α-cristobalite SiO2(101) with 4.9 single silanols per nm², band of the antisymmetric C-H stretch of CH3 bonded to C (2 modes per cell) at the reacting site after the step O-SiMe3* + ZnEt2 → O-ZnEt* + SiMe3Et (earlier: SiMe3(NMe2) binds at O-H and loses NMe2 as HNMe2), 1.6 nm² cell; PBEsol (remark: not checked against measurements; the product may have lower forms); surface-normal component of the infrared intensity per cell 11 km/mol